crystal, symmetry, case, method, remark, "S (900 K, doping 1e+18 cm⁻³) [μV/K]", "S (900 K, doping 1e+19 cm⁻³) [μV/K]", "S (900 K, doping 1e+20 cm⁻³) [μV/K]", "S (900 K, doping 1e+21 cm⁻³) [μV/K]"
BiMgTeO6, P-31c, conduction electrons, r²SCAN + SOC, "The undoped crystal's own electrons and holes change the coefficient by 10 μV/K or more up to 10²¹ per cm³ at 300 K, up to 10²¹ at 600 K and up to 10²¹ at 900 K, and the second set's often at heavier doping and lower temperature too. Those values, of which some even have their sign reversed, hang on the overlap, and on giving electrons and holes the same relaxation time. r2SCAN can close a real gap. HSE06 gives these bands no gap", 11, 11, 11, 11